DFT results

C$_6$H$_8$ClNO$_3$ in P2$_1$/c, monoclinic by r2SCAN+rVV10 → mean atoms-in-molecules (AIM) basin volume for C 9.5 Å³, mean atoms-in-molecules (AIM) basin volume for H 4.0 Å³, mean atoms-in-molecules (AIM) basin volume for O 18.0 Å³, mean atoms-in-molecules (AIM) basin volume for N 12.8 Å³, mean atoms-in-molecules (AIM) basin volume for Cl 34.1 Å³
Mg15In in P-6m2 by r²SCAN → mean atoms-in-molecules (AIM) basin volume for Mg 16.0 Å³, mean atoms-in-molecules (AIM) basin volume for In 52.6 Å³